Simulation summary

Crystal  System  Method  Remark  Initial-state O 1s core-level binding energy shift relative to the O average in the defect-free film [eV]  Defect-induced initial-state shift in the O 1s binding energy of the same atom [eV]
InGaZnO₄ (amorphous, low density, 5.53 g/cm³)  O atom (bonded to 2 In and 1 Ga; 3.51 Å from the defect) at interstitial H (charge +1; as a hydroxyl; nearest metals Ga at 2.4 Å, In at 2.7 Å, Ga at 2.8 Å, Zn at 2.9 Å and Ga at 2.9 Å)  r2SCAN meta-GGA  not checked against measurements; a learned potential made the glass; without the cell's charged background, about 0.2 eV higher per unit of positive charge; with the core hole its sign may differ  0.12  0.07